DFT results

Compound  Symmetry  Functional  Remark  ħω_p of the lowest plasmon (most conductive polarisation or polarisation average) [eV]
S₃Tm₄  R3̄m  r2SCAN+D4, for the best-conducting or the mean polarisation  above a zero of ε1 at 3.21 eV that is too damped to count  18.21